Simulation summary

Task: estimate the LAK on r2SCAN geometries result for an O atom (bonded to 2 In and 1 Ga; 1.80 Å from the defect) at interstitial H (charge +1; as a hydroxyl; nearest metals In at 2.5 Å, In at 2.7 Å, In at 2.7 Å, Ga at 2.7 Å and Ga at 2.8 Å) in amorphous InGaZnO4 (remark: such values missed their lab check; a learned potential made the glass).
Answer: ¹⁷O quadrupole coupling constant (C_Q) 2.87 MHz

Q: What does r2SCAN+SOC give for alpha-PdBi2 (space group C2/m) (r2SCAN structure, axes b < c < a)?
A: The resistivity-mean free path product ρλ in the constant-λ approximation (from the orientationally averaged conductivity) is 23.2 ×10⁻¹⁶ Ω m².

Q: What does PBEsol ΔSCF on r2SCAN+rVV10 geometries give for a surface O atom (bonded to Si, and to C of the adsorbate; 2.1 Å below the adsorbate-free surface's top heavy atom) beside reacted butanal (inserted into a surface Si-O bond) on am-SiO₂ with a surface OH concentration of 4.1 per nm² (0.69 nm⁻² coverage) (remark: its lab check passed, but had no case like this; one small patch, and a learned potential made the glass; the surface is metastable, as it has a lower form; other products may be lower)?
A: The O 1s binding energy (referenced to the vacuum level of the adsorbate-free surface, calibrated to one measured line) is 538.22 eV and the O 1s relative binding energy (substrate line set to zero) is 0.06 eV.

Q: What does RPBE//r2SCAN+rVV10 give for the etch reaction CoCl2(s) + NH3(g) → CoCl2(NH3)(g) of bulk crystalline CoCl₂ (space group R-3m) (remark: only r2SCAN+rVV10 has a lab check's verdict)?
A: The overall reaction energy per atom removed is -0.13 eV.

Q: What does ωB97M(2)//PBE0-D3(BJ) give for the gas-phase reaction MoCl4(PMe3)2 + SiH4 → MoHCl3(PMe3)2 + SiH3Cl (remark: not checked against measurements; oxidative addition wasn't searched)?
A: The enthalpy of activation at 298 K (one step, relative to separated reactants) is 145.2 kJ mol⁻¹.

Task: estimate the LC-ωPBE-D3(BJ)/SMD//B3LYP-D4 result for the aqueous reaction H2O + GeF3(SnH3) → GeF3(OH) + SnH4 (undissociated molecules at 1 mol/L in pure water, no explicit solvent) (remark: checked against only a few measurements).
Answer: ΔrG(25 °C) 45.9 kJ mol⁻¹

Task: estimate the DFT-HSE06 result for a P_{O} center in monoclinic HfO₂ (oxygen site having 3 hafnium neighbours, mean distance 2.08 Å, excess of spin-up over spin-down worth 0 μB at charge +3 and 1 μB at charge +2, charge +3 relaxed to a metastable form) (remark: it has rearranged away from the named sites; one charge is never the lowest (negative U); one vibration describes it poorly; such barriers missed their lab check, and real ones can be far lower).
Answer: classical barrier to electron trapping by the defect in charge state +3, from configuration-coordinate curves 0.98 eV and Marcus activation energy for electron capture by the defect in charge state +3 0.10 eV

Q: What does r2SCAN+rVV10 give for the band of the bend of GeH bonded to three Si (2 modes per cell) at the reacting site before the step Cl* + H* → HCl(g) (at two bonded surface atoms (Si-Cl and Ge-H)) on H-terminated Si(110) (apart from the reaction site) (1.3 nm² supercell)?
A: The intensity-weighted harmonic frequency ΣI_iω_i/ΣI_i is 583 1/cm and the harmonic vibrational frequency upon H-to-D isotopic substitution is 423 1/cm.